compound & space group & system & theory & remark & result \\
\hline
AuAlSeS & P$\bar{1}$ & - & DFT (r2SCAN) & - & formation enthalpy -0.7 eV atom⁻¹ \\
CsK$_2$ScP$_2$O$_8$ & P$\bar{3}$m1 & uniaxial strain ∥ [11$\bar{2}$0]: +2.4% & DFT-PBEsol & without LO-TO splitting & highest-frequency Γ mode without LO–TO splitting 1139 cm^-1 \\